First-principles data

We ran HSE06 ΔSCF on r2SCAN+rVV10 geometries on a surface Si atom (bonded to 3 N, and to Cl of the adsorbate; 0.3 Å below the adsorbate-free surface's top heavy atom; one of 3 alike) beside reacted Si2Cl6 (split into Cl4Si2 (on N and Si) and 2 × Cl (on Si)) on bare β-Si3N4(0001) (coverage 0.67 per nm²) (remark: its lab check passed, but had no case like this; the surface is metastable, as it has a lower form; other products may be lower) and found that its core-level Si 2p3/2 binding energy (from the vacuum level of the adsorbate-free surface, calibrated to one measured line) is 107.08 eV and its core-level Si 2p3/2 binding-energy shift (relative to the substrate's own line) is 0.27 eV.

We ran LAK on r2SCAN geometries on an O atom (bonded to 2 Ga and 1 Zn at 1.84 to 1.94 Å) in a-In–Ga–Zn–O with cation ratio In:Ga:Zn = 1:3:2 (no defects, quench #8) (remark: such values missed their lab check; a learned potential made the glass) and found that its quadrupole coupling C_Q of ¹⁷O is 5.57 MHz.

When interstitial Mn in HfZrO4 (space group P-1) (an ordered alloy) is calculated with DD-RSH-CAM (remark: a lower state may be missing; a charge may not be stable; this method missed its lab check), the highest stable charge is 4 e.

We ran RPBE at r2SCAN's lattice on the complex formed by N on the C site and a Si antisite on the C site in 4H-SiC (4H polytype, charge -1, Cs symmetry, atom: the defect's N, with 4 Si as neighbours) (remark: the structure may be metastable in r2SCAN; may depend on the cell's size and k-points) and found that its single-atom (Einstein) wavenumber (stiffest axis, with all other atoms held) is 682 cm-1.

We ran r2SCAN-D4/SMD//B3LYP-D4 with no outer waters on the aqueous-phase ligand substitution [Co(H₂O)₆]²⁺ + C₇H₄O₃²⁻ → [Co(C₇H₄O₃)(H₂O)₄] + 2 H₂O (ligand, in any protonation state: salicylate) (remark: the same calculation in ωB97M-V/SMD missed its lab check; the method's mean absolute error on like measurements is 10.1 log units) and found that its log10 of the binding constant at 25 °C is 20.3.

When a vacancy of O in rutile GeO2 (space group P42/mnm) (net spin 0 μB at charge +2 and 1 μB at charge +1) is calculated with DFT-HSE06 (remark: one charge is never the lowest (negative U); such barriers missed their lab check, and real ones can be far lower), the classical capture barrier from the configuration-coordinate curves (hole capture at charge +1) is 0.38 eV.

We ran r2SCAN+rVV10 on the reaction Ga(CH3)3(g) → Ga(CH3)2* + CH3* (dissociative adsorption; Ga(CH3)2 goes to the P atom and CH3 to the In atom) at two bonded surface atoms (bare In and bare P) on clean InP (111)A substrate with the (2×2) surface structure (1.80 nm² surface cell) and found that its zero-point correction to the activation barrier (from the adsorbed state) is 0.02 eV, its zero-point correction to the transition-state energy (relative to the separated reactants) is 0.05 eV, its zero-point correction to the adsorption energy before reaction is 0.03 eV and its zero-point correction to the reaction energy (from the separated reactants to the product) is 0.05 eV.

When CH3NCH adsorbed on Al-terminated NiAl(100) is calculated with optB88-vdW//rev-vdW-DF2 (remark: the same calculation in rev-vdW-DF2 missed its lab check), the formation energy (against CH4(g), NH3(g) and H2(g)) is 0.48 eV.

We ran r2SCAN on r2SCAN+rVV10 geometries on Li_Al at the 180° (101̄0) domain wall in wurtzite AlN (IDB* boundary (zigzag), defect carrying charge -2, sheet density of one defect per 185 Å², wall translated with a flat profile) (remark: not checked against measurements) and found that its barrier for the same area of wall without the defect is 6.017 eV.

We ran PBEsol on HSE06 geometries on Sc on Hf's site in HfSiO4 (space group I41/amd) (charge +1, spin 1, about C1 symmetry, nucleus: Hf with 8 O at 2.06 to 2.28 Å, 4.07 Å from the atom with the most spin) (remark: a lower, rearranged state exists; the isotropic part lacks core polarization) and found that its isotropic ¹⁷⁷Hf hyperfine coupling a is -6.47 MHz and its axial ¹⁷⁷Hf hyperfine coupling b (A∥ = a + 2b) is -0.24 MHz.

We ran DFT-r2SCAN on an O atom (bonded to 2 Ga and 1 Zn; to 1 Ga and 2 Zn without the defect; 2.42 Å from the defect) at interstitial H (charge -1; as H on metal; nearest metals Zn at 1.6 Å, Zn at 1.7 Å, Zn at 2.9 Å, Zn at 3.1 Å and Zn at 3.2 Å) in a-In–Ga–Zn–O with cation ratio In:Ga:Zn = 1:3:6 (remark: such values missed their lab check; a learned potential made the glass; usually not the lowest form at this charge; includes a lasting rearrangement of the glass) and found that its quadrupole coupling C_Q of ¹⁷O is 4.96 MHz and its field-gradient asymmetry η is 0.20.

When a C atom (in C6MoO6; bonded to O and Mo; one of 2 alike) of reacted Mo(CO)6 (split into C5MoO5 (on Ta) and CO (on Ta)) on bare θ-TaN(0001), ending in Ta (coverage 1.12 per nm²) is calculated with PBEsol ΔSCF on r2SCAN+rVV10 geometries (remark: not checked against measurements; the surface is metastable, as it has a lower form; other products may be lower), the core-level C 1s binding-energy shift (relative to C bonded to O and Mo in gaseous hexacarbonylmolybdenum, after adding the adsorbate-free surface's work function) is -2.56 eV.

When the reaction C=C + NH3 → C(NH2)-CH of one molecule with one C=C bond in hydrogenated amorphous carbon (a-C:H, 36 at.% H, C₉₆H₅₄ cell) (at one 1.36 Å bond picked for a low transition state, with the attacked C bonded to 3 C, and the double bond's other C to 3 C at angles of 117° and 124° to the bond) is calculated with transition-state theory on r2SCAN+rVV10 (remark: not checked against measurements; the glass is a bond-switching model; no tunnelling or back reaction), the log10 of the prefactor in s⁻¹ (including the zero-point term, 25 °C) is 13.8, the log10 of the rate constant in s⁻¹ (once the molecule is beside the bond, 400 °C) is 4.4, the log10 of the rate per bond in s⁻¹ (in equilibrium with the gas at 1 bar, 400 °C) is -8.2, the log10 of the prefactor in s⁻¹ (including the zero-point term, 400 °C) is 12.8, the log10 of the rate constant in s⁻¹ (once the molecule is beside the bond, 900 °C) is 7.7 and the log10 of the rate per bond in s⁻¹ (in equilibrium with the gas at 1 bar, 900 °C) is -2.7.

When the product complex of the gas-phase ligand exchange Rh(CH2CHCH2)3 + Al(N(CH3)2)3 → Rh(CH2CHCH2)2(N(CH3)2) + Al(CH2CHCH2)(N(CH3)2)2 (spin-zero state) is calculated with ωB97M-V//ωB97X-D3(BJ) (remark: not checked against measurements), the enthalpy at 298 K relative to the separated reactants is -81.9 kJ/mol.

We ran r2SCAN+rVV10 on a zero-bias junction of FE Hf₀.₅Zr₀.₅O₂(001) (Pca2_1) with O-terminated IrO₂(100) on both sides (8 cation planes thick, ordered alloy, rutile IrO2 strained to fit the film, abrupt single-domain model, polarization counted from cubic fluorite, with 1 O added for each outermost cation at its top interface, polarized toward the top interface) (remark: not checked against measurements; carriers spilled into the film in r2SCAN+rVV10, so barriers and fields reflect a pinned band edge, not the interface) and found that its out-of-plane zero-field polarization of the structure in the film's middle (counted from cubic fluorite) is 66.0 μC/cm² and its electric displacement field in the film's middle is 69.6 μC/cm².

When the band of the O-H stretch of hydrogen-bonded OH bonded to Si (one mode per cell) at the reacting site before the step O-HfCl3* + tBuOH → O-HfCl2(OtBu)* + HCl (earlier: HfCl4 binds at O-H and loses Cl as HCl) on (101)-oriented alpha-cristobalite SiO₂ with 4.9 Q3 Si-OH surface sites per nm² (cell area 1.6 nm²) is calculated with DFT-PBEsol, the mean length of the stretching bonds is 0.985 Å.